Relaxed structures from a DFT study of the reaction O-H* + O-Ti(OH)3* → (O)2Ti(OH)2* + H2O (condensation; following O-H* + TiCl4 → O-TiCl3* + HCl and then O-TiCl3* + H2O → O-TiCl2(OH)* + HCl and then O-TiCl2(OH)* + H2O → O-TiCl(OH)2* + HCl and then O-TiCl(OH)2* + H2O → O-Ti(OH)3* + HCl; the grafted Ti is bonded to one O and two OH of the surface) on hydroxylated α-Al2O3(0001), with 15.3 bridging OH per nm²

They can include metastable forms, forms that only their symmetry keeps from distorting, and reference structures, such as a clean host or a free molecule. Many lattices were held, and may come from another functional. Learned potentials proposed many of the starting structures, and made any amorphous part.

A slab (49 Al, 21 H, 86 O and 1 Ti atoms), relaxed in r2SCAN+rVV10 with the first 35 atoms held:
157
Lattice="12.5758 0 0 -6.2879 10.891 0 0 0 22.5" pbc="T T F"
Al 0.001 0 6
Al 8.085 1.556 6
Al 3.594 3.112 6
Al -0.897 4.668 6
Al 7.187 6.224 6
Al 2.696 7.78 6
Al -1.796 9.335 6
O 11.002 0.59 6.137
O 1.299 1.069 6.137
O 3.871 1.453 6.137
O 6.511 2.146 6.137
O 9.383 2.625 6.137
O -0.621 3.009 6.137
O 2.019 3.702 6.137
O 4.892 4.181 6.137
O 7.464 4.565 6.137
O -2.472 5.258 6.137
O 0.401 5.737 6.137
O 2.972 6.121 6.137
O 5.612 6.814 6.137
O -4.091 7.293 6.137
O -1.519 7.677 6.137
O 1.121 8.369 6.137
O 3.994 8.848 6.137
O 6.565 9.233 6.137
O -3.37 9.925 6.137
O -0.498 10.404 6.137
O 2.074 10.788 6.137
Al 5.39 1.038 7.002
Al 0.899 2.594 7.002
Al 8.984 4.149 7.002
Al 4.492 5.705 7.002
Al 0.001 7.261 7.002
Al -4.49 8.817 7.002
Al 3.594 10.373 7.002
Al 2.695 0.518 7.28
Al 10.779 2.072 7.279
Al 6.29 3.63 7.278
Al 1.798 5.187 7.276
Al -2.695 6.744 7.278
Al 5.391 8.299 7.28
Al 0.899 9.856 7.279
O 4.276 0.07 8.28
O 6.787 0.562 8.278
O 9.598 0.933 8.277
O -0.216 1.62 8.28
O 2.295 2.114 8.275
O 5.109 2.489 8.278
O 7.869 3.179 8.282
O 10.379 3.669 8.279
O 0.611 4.044 8.276
O 3.379 4.731 8.275
O 5.892 5.225 8.277
O 8.702 5.598 8.278
O -1.117 6.29 8.28
O 1.395 6.782 8.279
O 4.209 7.154 8.273
O 6.974 7.846 8.276
O -3.09 8.339 8.275
O -0.285 8.711 8.279
O 2.477 9.403 8.277
O 4.991 9.893 8.276
O -4.773 10.265 8.277
Al 3.597 3.106 9.145
Al -0.905 4.664 9.141
Al 7.191 6.226 9.144
Al 8.086 1.554 9.154
Al 2.699 7.787 9.153
Al -1.799 9.34 9.151
Al 6.289 10.882 9.159
Al 5.388 1.042 9.616
Al 0.89 2.573 9.603
Al 8.977 4.148 9.612
Al 4.503 5.707 9.599
Al -0.006 7.275 9.6
Al -4.491 8.823 9.611
Al 3.592 10.371 9.612
O 2.192 3.596 10.443
O 2.972 6.339 10.432
O 8.362 0.127 10.458
O 11.186 0.474 10.464
O 1.111 0.952 10.461
O 3.864 1.685 10.462
O 6.691 2.043 10.474
O 9.197 2.522 10.467
O -0.62 3.226 10.464
O 4.693 4.082 10.469
O 7.465 4.793 10.469
O -2.29 5.142 10.478
O 0.194 5.626 10.456
O 5.805 6.703 10.452
O 8.314 7.187 10.456
O -1.514 7.895 10.47
O 1.307 8.248 10.469
O 3.802 8.737 10.456
O 6.563 9.452 10.462
O -3.177 9.812 10.465
O -0.674 10.297 10.46
Al 1.796 5.198 11.248
Al 2.699 0.516 11.408
Al 10.777 2.058 11.389
Al 6.28 3.644 11.407
Al -2.689 6.746 11.389
Al 5.384 8.29 11.407
Al 0.922 9.853 11.385
Al 12.551 0.001 11.733
Al 8.058 1.589 11.724
Al 3.57 3.146 11.716
Al -0.905 4.649 11.711
Al 7.177 6.255 11.697
Al 2.707 7.774 11.74
Al -1.791 9.357 11.714
O 6.949 0.443 12.61
O 9.598 1.107 12.567
O -0.428 1.53 12.623
O 2.418 2.013 12.553
O 5.097 2.685 12.575
O 7.648 3.109 12.632
O -2.029 3.542 12.628
O 3.108 4.668 12.617
O 6.023 5.154 12.584
O 8.695 5.806 12.62
O -1.285 6.201 12.598
O 1.559 6.603 12.591
H 0.645 6.947 12.643
O 4.232 7.358 12.59
O 6.79 7.774 12.601
O -2.92 8.229 12.608
H 7.518 8.418 12.616
O -0.249 8.883 12.579
O 2.278 9.3 12.617
O 5.113 9.77 12.582
O -4.766 10.433 12.572
O -2.214 10.868 12.621
H 4.803 0.618 12.672
H 0.341 2.126 12.655
H 8.398 3.725 12.688
O 0.563 4.266 12.699
H 4.451 6.418 12.692
H 3.056 9.885 12.664
H 7.365 0.169 13.432
H -1.574 3.221 13.415
H 5.357 9.414 13.441
H 9.77 1.364 13.474
H 2.555 1.92 13.504
H 5.233 2.91 13.496
H 6.337 4.912 13.458
H -1.614 5.972 13.471
H 8.662 6.271 13.461
H -2.533 8.046 13.467
H -0.122 9.235 13.462
H -4.598 10.68 13.483
Ti 1.819 4.72 13.905
O 2.151 3.235 14.985
H 1.691 6.889 15.024
O 1.563 5.963 15.252
H 2.221 3.377 15.934
